Relaxed structures from a DFT study of pyridine adsorbed on GaN(10-10), with one F on each top Ga and one H on each top N

They can include metastable forms and reference structures, such as a clean host or a free molecule. Learned potentials proposed many of the starting structures, and made any amorphous part.

A slab (C5F12Ga48H17N49), relaxed in r2SCAN+rVV10 with the first 60 atoms held:
131
Lattice="10.8451 0 0 -4.9375 9.0948 0 0 0 33" pbc="T T F"
F 1.775 0.061 5
F 4.566 1.577 5.001
F 7.358 3.093 5.001
F -0.695 4.609 5
F 2.098 6.124 5
F 4.889 7.641 5
H 8.356 1.256 5.646
H 0.303 2.772 5.646
H 3.095 4.287 5.646
H 5.887 5.803 5.646
H -2.166 7.319 5.646
H 0.626 8.835 5.646
Ga 1.409 0.735 6.594
N 8.537 0.923 6.599
Ga 4.201 2.25 6.594
N 0.484 2.439 6.599
Ga 6.993 3.766 6.594
N 3.276 3.954 6.599
Ga -1.06 5.282 6.594
N 6.068 5.47 6.599
Ga 1.732 6.798 6.594
N -1.985 6.986 6.599
Ga 4.524 8.314 6.594
N 0.807 8.502 6.599
Ga 6.811 0.772 7.478
N 3.098 0.953 7.52
Ga -1.242 2.288 7.478
N 5.89 2.469 7.52
Ga 1.55 3.803 7.478
N -2.163 3.984 7.52
Ga 4.343 5.319 7.478
N 0.629 5.5 7.52
Ga -3.711 6.835 7.478
N 3.421 7.016 7.52
Ga -0.918 8.351 7.478
N -4.632 8.532 7.52
Ga 0 0 9.345
N 7.122 0.199 9.311
Ga 2.792 1.516 9.345
N -0.931 1.714 9.311
Ga 5.585 3.031 9.345
N 1.862 3.23 9.311
Ga -2.469 4.547 9.345
N 4.654 4.746 9.312
Ga 0.324 6.063 9.345
N -3.399 6.262 9.311
Ga 3.116 7.579 9.345
N -0.607 7.777 9.311
Ga 5.423 0 10.237
Ga 8.214 1.516 10.238
Ga 0.162 3.032 10.237
Ga 2.954 4.548 10.237
Ga 5.746 6.063 10.238
Ga -2.307 7.579 10.237
N 1.7 0.198 10.264
N 4.492 1.714 10.264
N 7.284 3.23 10.265
N -0.769 4.745 10.264
N 2.023 6.261 10.264
N 4.816 7.777 10.264
Ga 1.397 0.757 12.095
N 8.516 0.954 12.068
Ga 4.19 2.275 12.094
N 0.466 2.471 12.068
Ga 6.981 3.791 12.098
N 3.26 3.988 12.067
Ga -1.073 5.305 12.098
N 6.051 5.503 12.07
Ga 1.718 6.821 12.098
N -2.002 7.018 12.07
Ga 4.51 8.337 12.094
N 0.79 8.534 12.07
Ga 6.818 0.758 12.989
N 3.101 0.954 13.013
Ga 9.606 2.278 12.981
N 5.889 2.471 13.023
Ga 1.557 3.796 12.981
N -2.167 3.99 13.024
Ga 4.35 5.306 12.987
N 0.627 5.507 13.025
Ga -3.701 6.818 12.99
N 3.419 7.02 13.023
Ga -0.909 8.333 12.99
N 6.21 8.53 13.013
Ga 10.831 0.018 14.838
N 7.122 0.193 14.819
Ga 2.786 1.537 14.838
N 9.907 1.707 14.8
N 1.873 3.232 14.8
N 4.657 4.746 14.813
N -3.392 6.257 14.819
N -0.605 7.768 14.819
Ga 5.576 3.05 14.853
Ga -2.459 4.564 14.869
Ga 0.306 6.061 14.87
Ga 3.106 7.592 14.853
N 1.709 0.183 15.689
Ga 8.223 1.501 15.726
N 4.508 1.682 15.729
Ga 0.178 3.008 15.711
N 7.298 3.202 15.732
Ga 2.966 4.526 15.733
N -0.746 4.701 15.739
Ga 5.763 6.042 15.738
N 2.042 6.229 15.734
Ga -2.307 7.578 15.725
N 4.834 7.747 15.731
Ga 0.491 9.072 15.736
H 1.536 0.504 16.647
H 4.32 2.015 16.68
H 7.121 3.532 16.686
H 1.868 6.552 16.69
H 4.663 8.078 16.685
H -0.85 4.893 16.786
F 0.568 2.264 17.277
F 3.318 3.865 17.337
F 6.106 5.373 17.341
F 0.858 8.422 17.349
F 8.578 0.888 17.355
F -2.06 7.16 17.417
N -0.77 4.782 18.549
H -1.54 2.863 18.593
H -0.003 6.69 18.709
C -1.194 3.694 19.199
C -0.31 5.811 19.266
C -1.182 3.593 20.581
C -0.243 5.788 20.651
H 9.301 2.691 21.058
H 0.146 6.645 21.185
C -0.692 4.659 21.321
H -0.661 4.612 22.403

A slab (C5F12Ga48H17N49), relaxed in r2SCAN+rVV10 with the first 60 atoms held:
131
Lattice="10.8451 0 0 -4.9375 9.0948 0 0 0 33" pbc="T T F"
F 1.775 0.061 5
F 4.566 1.577 5.001
F 7.358 3.093 5.001
F -0.695 4.609 5
F 2.098 6.124 5
F 4.889 7.641 5
H 8.356 1.256 5.646
H 0.303 2.772 5.646
H 3.095 4.287 5.646
H 5.887 5.803 5.646
H -2.166 7.319 5.646
H 0.626 8.835 5.646
Ga 1.409 0.735 6.594
N 8.537 0.923 6.599
Ga 4.201 2.25 6.594
N 0.484 2.439 6.599
Ga 6.993 3.766 6.594
N 3.276 3.954 6.599
Ga -1.06 5.282 6.594
N 6.068 5.47 6.599
Ga 1.732 6.798 6.594
N -1.985 6.986 6.599
Ga 4.524 8.314 6.594
N 0.807 8.502 6.599
Ga 6.811 0.772 7.478
N 3.098 0.953 7.52
Ga -1.242 2.288 7.478
N 5.89 2.469 7.52
Ga 1.55 3.803 7.478
N -2.163 3.984 7.52
Ga 4.343 5.319 7.478
N 0.629 5.5 7.52
Ga -3.711 6.835 7.478
N 3.421 7.016 7.52
Ga -0.918 8.351 7.478
N -4.632 8.532 7.52
Ga 0 0 9.345
N 7.122 0.199 9.311
Ga 2.792 1.516 9.345
N -0.931 1.714 9.311
Ga 5.585 3.031 9.345
N 1.862 3.23 9.311
Ga -2.469 4.547 9.345
N 4.654 4.746 9.312
Ga 0.324 6.063 9.345
N -3.399 6.262 9.311
Ga 3.116 7.579 9.345
N -0.607 7.777 9.311
Ga 5.423 0 10.237
Ga 8.214 1.516 10.238
Ga 0.162 3.032 10.237
Ga 2.954 4.548 10.237
Ga 5.746 6.063 10.238
Ga -2.307 7.579 10.237
N 1.7 0.198 10.264
N 4.492 1.714 10.264
N 7.284 3.23 10.265
N -0.769 4.745 10.264
N 2.023 6.261 10.264
N 4.816 7.777 10.264
Ga 1.396 0.758 12.098
N 8.518 0.955 12.067
Ga 4.188 2.274 12.098
N 0.466 2.47 12.069
Ga 6.978 3.789 12.097
N 3.259 3.987 12.069
Ga -1.074 5.304 12.094
N 6.051 5.503 12.068
Ga 1.721 6.822 12.094
N -2.003 7.018 12.068
Ga 4.514 8.339 12.097
N 0.79 8.534 12.068
Ga 6.817 0.761 12.985
N 3.096 0.957 13.024
Ga 9.61 2.272 12.985
N 5.886 2.473 13.028
Ga 1.56 3.786 12.987
N 8.679 3.985 13.017
Ga 4.352 5.306 12.985
N 0.63 5.5 13.013
Ga -3.705 6.824 12.985
N 3.422 7.019 13.018
Ga -0.912 8.34 12.983
N -4.633 8.538 13.03
N 7.126 0.2 14.807
N 9.916 1.708 14.809
N 1.868 3.218 14.815
Ga 8.364 4.565 14.845
N 4.657 4.741 14.81
Ga 0.314 6.082 14.838
N 7.442 6.259 14.806
Ga 3.108 7.599 14.846
N -0.605 7.776 14.807
Ga -0.002 0.016 14.871
Ga 2.79 1.518 14.865
Ga 5.574 3.043 14.867
N 1.721 0.16 15.745
Ga 8.228 1.496 15.735
N 4.514 1.677 15.743
Ga 0.167 3.017 15.717
N 7.305 3.201 15.733
Ga 2.963 4.534 15.719
N -0.752 4.718 15.705
Ga 5.756 6.042 15.735
N 2.038 6.232 15.708
Ga -2.294 7.555 15.728
N 4.829 7.744 15.734
Ga 0.498 9.072 15.73
H 1.639 0.469 16.724
H 4.304 1.933 16.716
H 7.13 3.535 16.686
H -0.933 5.045 16.659
H 1.861 6.562 16.662
H 4.646 8.072 16.688
F 8.576 0.824 17.334
F 6.125 5.381 17.334
F -1.92 6.801 17.292
F 0.914 8.351 17.299
F 0.441 2.428 17.36
F 3.307 3.963 17.356
N 3.098 0.831 18.688
H 2.124 2.64 18.822
H -0.855 8.119 18.798
C 2.595 1.855 19.394
C -1.253 8.938 19.38
C 2.661 1.933 20.778
C -1.144 8.933 20.763
H 2.236 2.789 21.287
H -0.656 8.104 21.259
C 3.273 0.905 21.479
H 3.343 0.935 22.56

A slab (C5F12Ga48H17N49), relaxed in r2SCAN+rVV10 with the first 60 atoms held:
131
Lattice="10.8451 0 0 -4.9375 9.0948 0 0 0 33" pbc="T T F"
F 1.775 0.061 5
F 4.566 1.577 5.001
F 7.358 3.093 5.001
F -0.695 4.609 5
F 2.098 6.124 5
F 4.889 7.641 5
H 8.356 1.256 5.646
H 0.303 2.772 5.646
H 3.095 4.287 5.646
H 5.887 5.803 5.646
H -2.166 7.319 5.646
H 0.626 8.835 5.646
Ga 1.409 0.735 6.594
N 8.537 0.923 6.599
Ga 4.201 2.25 6.594
N 0.484 2.439 6.599
Ga 6.993 3.766 6.594
N 3.276 3.954 6.599
Ga -1.06 5.282 6.594
N 6.068 5.47 6.599
Ga 1.732 6.798 6.594
N -1.985 6.986 6.599
Ga 4.524 8.314 6.594
N 0.807 8.502 6.599
Ga 6.811 0.772 7.478
N 3.098 0.953 7.52
Ga -1.242 2.288 7.478
N 5.89 2.469 7.52
Ga 1.55 3.803 7.478
N -2.163 3.984 7.52
Ga 4.343 5.319 7.478
N 0.629 5.5 7.52
Ga -3.711 6.835 7.478
N 3.421 7.016 7.52
Ga -0.918 8.351 7.478
N -4.632 8.532 7.52
Ga 0 0 9.345
N 7.122 0.199 9.311
Ga 2.792 1.516 9.345
N -0.931 1.714 9.311
Ga 5.585 3.031 9.345
N 1.862 3.23 9.311
Ga -2.469 4.547 9.345
N 4.654 4.746 9.312
Ga 0.324 6.063 9.345
N -3.399 6.262 9.311
Ga 3.116 7.579 9.345
N -0.607 7.777 9.311
Ga 5.423 0 10.237
Ga 8.214 1.516 10.238
Ga 0.162 3.032 10.237
Ga 2.954 4.548 10.237
Ga 5.746 6.063 10.238
Ga -2.307 7.579 10.237
N 1.7 0.198 10.264
N 4.492 1.714 10.264
N 7.284 3.23 10.265
N -0.769 4.745 10.264
N 2.023 6.261 10.264
N 4.816 7.777 10.264
Ga 1.398 0.76 12.095
N 8.519 0.956 12.069
Ga 4.189 2.274 12.098
N 0.466 2.472 12.067
Ga 6.981 3.79 12.1
N 3.259 3.987 12.069
Ga -1.076 5.304 12.098
N 6.051 5.502 12.07
Ga 1.718 6.82 12.094
N -2.001 7.019 12.067
Ga 4.513 8.337 12.094
N 0.789 8.534 12.068
Ga 6.817 0.761 12.984
N 3.096 0.958 13.026
Ga -1.235 2.279 12.984
N 5.887 2.473 13.026
Ga 1.557 3.789 12.985
N 8.677 3.99 13.033
Ga 4.352 5.302 12.988
N 0.626 5.502 13.019
Ga -3.7 6.821 12.985
N 3.42 7.015 13.013
Ga -0.912 8.339 12.985
N -4.63 8.535 13.015
Ga -0.008 0.022 14.843
N 7.121 0.196 14.807
N -0.925 1.718 14.803
N 1.864 3.225 14.809
N 4.662 4.735 14.817
Ga 0.31 6.08 14.848
N -3.393 6.257 14.809
Ga 3.103 7.598 14.838
N -0.609 7.776 14.808
Ga 2.787 1.531 14.862
Ga 5.585 3.036 14.868
Ga 8.363 4.556 14.877
N 1.713 0.166 15.731
Ga 8.23 1.493 15.724
N 4.509 1.677 15.742
Ga 0.175 3.012 15.734
Ga 2.961 4.532 15.72
N -0.748 4.716 15.737
Ga 5.756 6.056 15.714
N 2.04 6.233 15.711
Ga -2.298 7.558 15.736
N 4.828 7.751 15.699
Ga 0.497 9.072 15.732
N 7.304 3.189 15.752
H 1.528 0.496 16.684
H 4.382 2 16.709
H 7.088 3.399 16.741
H -0.922 5.048 16.691
H 1.861 6.562 16.665
H 4.655 8.079 16.655
F 8.674 0.764 17.283
F 0.534 2.342 17.333
F -1.912 6.906 17.335
F 0.879 8.349 17.308
F 3.262 3.92 17.352
F 6.103 5.543 17.366
N 6.127 2.529 18.689
H 7.101 0.715 18.782
H 5.109 4.312 18.834
C 6.497 1.416 19.34
C 5.389 3.418 19.371
C 6.144 1.147 20.655
C 4.992 3.231 20.687
H 6.471 0.225 21.12
H 4.393 3.986 21.178
C 5.373 2.071 21.344
H 5.077 1.891 22.371

A slab (C5F12Ga48H17N49), relaxed in r2SCAN+rVV10 with the first 60 atoms held:
131
Lattice="10.8451 0 0 -4.9375 9.0948 0 0 0 33" pbc="T T F"
F 1.775 0.061 5
F 4.566 1.577 5.001
F 7.358 3.093 5.001
F -0.695 4.609 5
F 2.098 6.124 5
F 4.889 7.641 5
H 8.356 1.256 5.646
H 0.303 2.772 5.646
H 3.095 4.287 5.646
H 5.887 5.803 5.646
H -2.166 7.319 5.646
H 0.626 8.835 5.646
Ga 1.409 0.735 6.594
N 8.537 0.923 6.599
Ga 4.201 2.25 6.594
N 0.484 2.439 6.599
Ga 6.993 3.766 6.594
N 3.276 3.954 6.599
Ga -1.06 5.282 6.594
N 6.068 5.47 6.599
Ga 1.732 6.798 6.594
N -1.985 6.986 6.599
Ga 4.524 8.314 6.594
N 0.807 8.502 6.599
Ga 6.811 0.772 7.478
N 3.098 0.953 7.52
Ga -1.242 2.288 7.478
N 5.89 2.469 7.52
Ga 1.55 3.803 7.478
N -2.163 3.984 7.52
Ga 4.343 5.319 7.478
N 0.629 5.5 7.52
Ga -3.711 6.835 7.478
N 3.421 7.016 7.52
Ga -0.918 8.351 7.478
N -4.632 8.532 7.52
Ga 0 0 9.345
N 7.122 0.199 9.311
Ga 2.792 1.516 9.345
N -0.931 1.714 9.311
Ga 5.585 3.031 9.345
N 1.862 3.23 9.311
Ga -2.469 4.547 9.345
N 4.654 4.746 9.312
Ga 0.324 6.063 9.345
N -3.399 6.262 9.311
Ga 3.116 7.579 9.345
N -0.607 7.777 9.311
Ga 5.423 0 10.237
Ga 8.214 1.516 10.238
Ga 0.162 3.032 10.237
Ga 2.954 4.548 10.237
Ga 5.746 6.063 10.238
Ga -2.307 7.579 10.237
N 1.7 0.198 10.264
N 4.492 1.714 10.264
N 7.284 3.23 10.265
N -0.769 4.745 10.264
N 2.023 6.261 10.264
N 4.816 7.777 10.264
Ga 1.397 0.758 12.094
N 8.519 0.955 12.068
Ga 4.19 2.276 12.095
N 0.466 2.471 12.069
Ga 6.981 3.79 12.099
N 3.258 3.987 12.066
Ga -1.072 5.305 12.1
N 6.051 5.503 12.07
Ga 1.715 6.819 12.099
N -2.002 7.018 12.069
Ga 4.51 8.336 12.094
N 0.791 8.534 12.067
Ga 6.817 0.76 12.985
N 3.1 0.955 13.015
Ga -1.237 2.277 12.984
N 5.888 2.474 13.026
Ga 1.556 3.795 12.983
N -2.166 3.989 13.026
Ga 4.349 5.305 12.985
N 0.623 5.505 13.034
Ga -3.701 6.818 12.988
N 3.417 7.017 13.019
Ga -0.908 8.336 12.984
N 6.212 8.531 13.013
Ga 10.832 0.019 14.837
N 7.12 0.197 14.807
Ga 2.784 1.538 14.842
N 9.912 1.712 14.807
N 1.868 3.234 14.803
N 4.656 4.741 14.808
N -3.391 6.251 14.818
Ga 3.102 7.596 14.848
N -0.601 7.772 14.809
Ga 5.578 3.046 14.861
Ga -2.467 4.552 14.869
Ga 0.309 6.071 14.879
N 1.712 0.173 15.697
Ga 8.225 1.491 15.731
N 4.505 1.681 15.731
Ga 0.177 3.009 15.723
N 7.3 3.192 15.743
Ga 2.967 4.528 15.734
Ga 5.753 6.048 15.72
N 2.044 6.232 15.737
Ga -2.298 7.573 15.713
N 4.832 7.748 15.711
Ga 0.494 9.073 15.736
N -0.75 4.704 15.755
H 1.54 0.5 16.653
H 4.32 2.012 16.684
H 7.166 3.516 16.707
H -0.964 4.907 16.747
H 1.87 6.564 16.691
H 4.652 8.078 16.665
F 8.605 0.764 17.305
F 0.624 2.279 17.281
F 3.327 3.858 17.333
F 0.881 8.422 17.335
F 6.051 5.432 17.351
F -1.948 7.075 17.369
N -1.898 4.084 18.683
H -0.944 2.259 18.759
H -2.909 5.869 18.84
C 9.247 2.93 19.297
C 8.154 4.94 19.345
C 8.762 2.583 20.55
C 7.626 4.675 20.601
H 9.034 1.629 20.984
H 6.985 5.406 21.076
C 7.93 3.47 21.215
H 7.528 3.228 22.192
